orthorhombic InHgBa2 (Immm) by DFT-r2SCAN → bulk modulus B 25 GPa
tetragonal CoRuZrSc (P4mm) by DFT-PBEsol → bulk modulus B 158 GPa
Pd3AuSn2Sb6 (R-3) by PET-OMAD-S (machine-learned potential) → bulk modulus B 87 GPa
orthorhombic Hg3CdTe4 (Pmn21) by PET-MAD-S 1.6 (machine-learned potential) → bulk modulus B 39 GPa
V2Mo2Si7Ge (Cm) by DFT-r2SCAN → bulk modulus B 196 GPa
CsKPdH6 (F-43m) by DFT-HSE06 → bulk modulus B 14 GPa
rhombohedral AlRu4Ta2Ti (R-3m) by PET-MAD-S 1.6 (machine-learned potential) → bulk modulus B 187 GPa
BaHBr2 (Pm) by PET-OMAD-S+D3(BJ) (machine-learned potential) → bulk modulus B 22 GPa
hexagonal Sn2Ga3RhY3 (P-62m) by PET-MAD-S 1.6 (machine-learned potential) → bulk modulus B 70 GPa
orthorhombic CdCaBaPAs (Cmc21) by PET-MAD-S 1.6 (machine-learned potential) → bulk modulus B 45 GPa
PtNi2Cu3 (Cm) by DFT-PBEsol → bulk modulus B 207 GPa
TlHgInBrCl5 (P1) by DFT-r2SCAN → bulk modulus B 17 GPa
tetragonal Rh2CaGeP (I4mm) by SevenNet-0 (machine-learned potential) → bulk modulus B 106 GPa
MnPdCoNi5 (Amm2) by PET-OMat-S (machine-learned potential) → bulk modulus B 182 GPa
tetragonal AuPtRhTi (I-4m2) by PET-MAD-S 1.6 (machine-learned potential) → bulk modulus B 195 GPa
hexagonal Ga2PtMg6 (P-62m) by DFT-PBEsol → bulk modulus B 53 GPa